First-principles data

With r2SCAN+rVV10, we obtain for the reaction C5H13O3Si* + H* → C5H14O3Si at a full inhibitor layer of trimethoxy(propyl)silane (bound by Si(nPr)(OMe)3 + H* → SiC5H13O2* + CH4O; 1.6 per nm²) on a-Ta2O5 with an OH site density of 4.7 sites/nm² (slab cell with a surface area of 1.27 nm²) (remark: one patch of a glass that a learned potential made; other bonds change too; the slab has a lower form) a Bader charge on the reacting Ta atom in the transition state of 3.07 e and a Bader charge on the reacting H atom in the transition state of 0.64 e.